DFT results

| crystal | case | method | remark | result |
|---|---|---|---|---|
| α-cristobalite SiO2(101) surface with 4.9 single silanols/nm² | etch step (*O)SiF3 + CF4(g) → *OCF3 + SiF4(g) (CF4 breaking the last Si-O back bond; once the site has reacted with 2 HF), in-plane cell area of 1.63 nm² | r2SCAN+rVV10 | this method missed its lab check on barriers | energy barrier from the adsorbed reactants to the transition state 2.93 eV; relative TS energy (separated reactants = 0) 2.68 eV; E_a,rev (from adsorbed products) 2.93 eV; overall barrier height (greatest energy of any state above any preceding one, desorption steps included) 2.93 eV |
| hydroxylated monoclinic HfO2(-111), with 2.3 terminal OH and 2.3 bridging OH per nm² | reaction O-H* + (O)2Hf(NMe2)2* → (O)3Hf(NMe2)* + HNMe2 (later ligand exchange; following O-H* + Hf(NMe2)4 → O-Hf(NMe2)3* + HNMe2 and then O-H* + O-Hf(NMe2)3* → (O)2Hf(NMe2)2* + HNMe2; the grafted Hf is bonded to four O of the surface), 1.31 nm² cell | rev-vdW-DF2//r2SCAN+rVV10 | r2SCAN+rVV10 missed its lab check on barriers; may be largely strain | E_act, measured from the start of the reaction coordinate 0.70 eV; E_a,rev (from adsorbed products) 0.53 eV; overall kinetic barrier for reaction and desorption (largest cumulative climb between any state and a later one) 1.82 eV |
| Si(110):H with one Si–H bond per top-layer atom | reaction Si-H* + SiCl4 → Si-SiCl3* + HCl, supercell area of 1.25 nm² | rev-vdW-DF2//r2SCAN+rVV10 | r2SCAN+rVV10 missed its lab check on barriers | E_a from the adsorbed state 2.60 eV; E_TS − E(separated reactants) 2.29 eV |
| Mo(110) with 0.9 O/nm² on the terrace | etch step *Mo + *O → MoO(g) (the Mo is an adatom, and takes O from the terrace), cell area 1.12 nm² | RPBE//r2SCAN+rVV10 | not checked against measurements; a higher saddle may lie on the way | activation energy barrier 0.94 eV; reverse activation barrier relative to the adsorbed products 0.45 eV |
| otherwise H-terminated Si(001)-(2×1) | reaction Cl* + H* → HCl(g) (recombinative desorption) at the two atoms of one dimer (Ge-Cl and Ge-H), surface supercell of 2.36 nm² | RPBE//r2SCAN+rVV10 | r2SCAN+rVV10 missed its lab check on barriers; no saddle was found | barrier height 1.57 eV |
| β-Si3N4(0001) with 6.0 NH2 and 6.0 NH per nm² | etch step (*N)2SiF2 + HCOOH(g) → (*N)SiF2(OCHO) + *NH (HCOOH breaking the Si-N back bond; once the site has reacted with 1 HF; the site also has a dative bond to *NH2), 1.50 nm² cell | rev-vdW-DF2//r2SCAN+rVV10 | r2SCAN+rVV10 missed its lab check on barriers | energy barrier from the adsorbed reactants to the transition state 3.26 eV; relative TS energy (separated reactants = 0) 2.46 eV |
| stepped (000-1) surface of 4H-SiC (bilayer step height), all other surface sites capped by H | reaction SiH2(g) + CH3* → CH2(SiH3)* (insertion in a surface bond) at a surface Si atom at a step's edge, next to an H-covered Si atom, in-plane cell area 2.62 nm² | ωB97M-V//r2SCAN+rVV10 | not checked against measurements | activation barrier from the adsorbed state 1.21 eV; activation energy for the back reaction 3.20 eV |
| (3 NH2 + 1 NH3) per 4 top Al atoms on AlN(0001) | reaction N-H* + MoOCl4 → N-MoCl4(OH)*, supercell area of 1.00 nm² | HSE06-D3(BJ)//r2SCAN+rVV10 | r2SCAN+rVV10 missed its lab check on barriers; an electron probably moves on adsorption; its electronic state is in doubt; other bonds change too; the adsorbed molecule is an ion; the polar slab has an unscreened field | E_a from the adsorbed state 0.81 eV |
| bare W(110) | reaction SiH3(nBu) → C4H11Si* + H* (by C-H scission; SiH3(nBu) = butylsilane), 1.13 nm² cell | r2SCAN+rVV10 | this method missed its lab check on barriers; a lower path may exist | E_a from the adsorbed state 0.79 eV; E_TS − E(separated reactants) -2.78 eV |
| bare GaN(10-10) | etch step (*N)2(*NH)GaCl → the surface without it + GaCl(g) (GaCl leaving; once the site has reacted with 1 HCl), 0.99 nm² cell | rev-vdW-DF2//r2SCAN+rVV10 | not checked against measurements; a higher saddle may lie on the way; a spin crossing wasn't calculated; it's only for a move to another site; the saddle covers only part of the step; the saddle may be that of another motion | ΔE‡ 3.30 eV; E_a,rev (from adsorbed products) 0.10 eV; overall barrier height (greatest energy of any state above any preceding one, desorption steps included) 5.93 eV |
| bare (111) face of copper | reaction SiMe3(NEt2) → SiMe3* + NEt2* (SiMe3(NEt2) = (diethylamino)trimethylsilane), supercell area of 0.88 nm² | r2SCAN+rVV10 | this method missed its lab check on barriers; crowded by its periodic images | E_a from the adsorbed state 1.91 eV; E_TS − E(separated reactants) 1.01 eV |
| hydrogen-passivated germanium (110) surface outside the reaction site | reaction Si2H5* → SiH* + SiH4(g) (elimination from an adsorbed fragment; the group's SiH3 leaves with one of its own H atoms) at two bonded surface atoms (Ge-Si2H5 and Ge-H), surface supercell of 1.36 nm² | HSE06-D3(BJ)//r2SCAN+rVV10 | not checked against measurements | barrier height 1.73 eV; E_a,rev (from adsorbed products) -0.03 eV; overall kinetic barrier for reaction and desorption (largest cumulative climb between any state and a later one) 2.08 eV |